Computed values

Compound, Case, Theory, Remark, Electronic energy of the doublet relative to the quartet [eV]
gaseous Co(EtCp)(OH), name: (ethylcyclopentadienyl)(hydroxo)cobalt, r²SCAN-D4//ωB97X-D3(BJ), "the doublet is spin-contaminated, so the true gap may differ much", 0.28
gaseous CoCp(py)⁺, "quartet, cation of: (cyclopentadienyl)(pyridine)cobalt", PBE0-D3(BJ)//ωB97X-D3(BJ), "the doublet is spin-contaminated, so the true gap may differ much", 0.52
gaseous CoCp(thf)⁺, "quartet, cation of: (cyclopentadienyl)(tetrahydrofuran)cobalt", B2GP-PLYP-D3(BJ)//ωB97X-D3(BJ), "the doublet is spin-contaminated, so the true gap may differ much", 0.72